Calculated properties

formula & case & functional & remark & result \\
\hline
SiO2 (amorphous, free surface OH: 1.4 nm⁻²) & etch step (*O)Si(OH)3 + H2O(g) → *OH + Si(OH)4(g) (H2O breaking the last Si-O back bond; once the site has reacted with 2 H2O), initial coordination shell of the reacting Si: 4 O at 1.61, 1.63, 1.63 and 1.63 Å, scissile bond 1.63 Å, supercell area 1.45 nm² & HSE06-D3(BJ)//r2SCAN+rVV10 & not checked against measurements; one patch of a glass that a learned potential made; one site of one small amorphous model; the reference surface relaxed to a lower form; the surface is metastable, as it has a lower form & adsorption energy of the pre-reaction complex (negative if exothermic) -0.67 eV; relative energy of the separated products (separated reactants = 0) 0.94 eV; E(adsorbed products) − E(separated reactants) -0.19 eV; E_des of the gaseous product 1.14 eV \\
amorphous Si3N4 surface terminated with 4.3 NH2 and 4.3 NH per nm² & etch step (*N)Si(OH)3 + H2O(g) → *NH + Si(OH)4(g) (H2O breaking the last Si-N back bond; once the site has reacted with 2 H2O), at the silicon atom originally bound to oxygen at 1.62, 1.64 and 1.64 Å and to nitrogen at 1.75 Å, with the 1.75 Å bond being cleaved, 1.16 nm² slab model & r2SCAN+rVV10 & not checked against measurements; one patch of a glass that a learned potential made; one site of one small amorphous model; the surface is metastable, as it has a lower form & adsorption energy of the pre-reaction complex (negative if exothermic) -0.59 eV \\
hydroxylated β-Ga2O3(010), with 5.8 terminal OH and 5.8 bridging OH per nm² & reaction O-H* + SiH3(NiPr2) → O-SiH3* + HNiPr2 (first ligand exchange), 1.37 nm² cell & RPBE//r2SCAN+rVV10 & not checked against measurements & energy of adsorption of the unreacted species (exothermic taken as negative) 0.40 eV; overall reaction energy at the most favourable site found (isolated reactants → isolated products) -0.65 eV \\
ScF3(100) at its fivefold site & ligand transfer F* + SiCl4 → Cl* + SiFCl3, which hands Cl to a top Sc atom (originally bonded to 5 F), 1.62 nm² cell & HSE06-D3(BJ)//r2SCAN+rVV10 & not checked against measurements & adsorption energy of the unreacted molecule (negative = exothermic) -0.68 eV; ΔEr from isolated reactants to desorbed products -0.39 eV; reaction energy to the adsorbed products, referenced to the separated reactants, excluding desorption -0.78 eV; energy change on desorption of the gaseous product 0.39 eV \\
hydrogen-covered germanium (001) 2×1 surface & reaction GaCH3(g) + H* → GaH(CH3)* (insertion in a surface bond) at a surface Ge atom, lateral cell area of 2.56 nm² & r2SCAN+rVV10 & not checked against measurements & precursor-state adsorption energy before reaction (negative = bound) -0.60 eV; energy change on going from the separated reactants to the product -1.52 eV \\
hydroxylated monoclinic HfO2(-111), with 2.3 terminal OH and 2.3 bridging OH per nm² & reaction O-H* + Cu(hfac)(vtms) → O-Cu(vtms)* + Hhfac (first ligand exchange; vtms = vinyltrimethylsilane), 1.31 nm² cell & RPBE//r2SCAN+rVV10 & not checked against measurements; a bond of the adsorbed molecule has already changed; other bonds change too & precursor-state adsorption energy before reaction (negative = bound) 1.18 eV \\
clean (110) AlAs & reaction H2Se(g) → SeH* + H* (dissociative adsorption; SeH goes to the Al atom and H to the As atom) at two bonded surface atoms (bare Al and bare As), lateral cell size 1.36 nm² & RPBE//r2SCAN+rVV10 & not checked against measurements & energy of adsorption of the unreacted species (exothermic taken as negative) -0.47 eV; relative energy of the product (non-interacting reactants taken as zero) -0.78 eV \\
slab of Si(111) in which every first-layer atom is bonded to one CH3 & etch step (*Si)3Si(CH3) + HBr(g) → (*Si)2SiBr(CH3) + *SiH (HBr breaking the Si-Si back bond), 1.15 nm² slab model & RPBE//r2SCAN+rVV10 & not checked against measurements & adsorption energy of the pre-reaction complex (negative if exothermic) 0.06 eV; E_rxn (product minus isolated reactants) 2.21 eV \\
bare bixbyite Y2O3(111) & etch step CH3Cl(g) → CH3 (on 1 O) + Cl (on 3 Y) (CH3Cl breaking its C-Cl bond), 1.94 nm² cell & HSE06-D3(BJ)//r2SCAN+rVV10 & not checked against measurements & adsorption energy of the pre-reaction complex (negative if exothermic) -0.92 eV; E_rxn (product minus isolated reactants) -3.27 eV \\
AlN(10-10) with all outermost Al and N atoms singly capped by F and H respectively & etch step *Al + *NH2 + HCl(g) → *Al-Cl + NH3(g) (HCl turning NH2 into NH3; once the site has reacted with 1 HCl), 0.93 nm² slab model & HSE06-D3(BJ)//r2SCAN+rVV10 & not checked against measurements & adsorption energy of the pre-reaction complex (negative if exothermic) -0.39 eV \\
diamond(111), with one H on each top C atom & etch step (*C)3CH + H2O(g) → (*C)2CH(OH) + *CH (H2O breaking the C-C back bond), 0.88 nm² cell & rev-vdW-DF2//r2SCAN+rVV10 & not checked against measurements & adsorption energy of the pre-reaction complex (negative if exothermic) -0.10 eV; E_rxn (product minus isolated reactants) 5.36 eV; relative energy of the product at the best site found (separated reactants as zero) 5.26 eV \\
clean InN(11-20) & reaction C3H8(g) → CH(CH3)2* + H* (dissociative adsorption; CH(CH3)2 goes to the In atom and H to the N atom) at two bonded surface atoms (bare In and bare N), 1.40 nm² cell & HSE06-D3(BJ)//r2SCAN+rVV10 & not checked against measurements & precursor-state adsorption energy before reaction (negative = bound) -0.57 eV; energy change from the separated reactants to the product, at the best site located -1.19 eV \\